We ran DFT-LDA on Fe (001) in Fm-3m (18.7 Å film) (remark: doubtful) and found that its surface energy γ is 3.99 J/m². Measurements on Fe (Im-3m) find a mean surface energy of 1.95 J/m². When ZrGeO4 (001) in I41/a (5.3 Å film) is calculated with BLYP (remark: doubtful: it includes the strain energy of another functional's geometry), the surface energy γ is 0.52 J/m².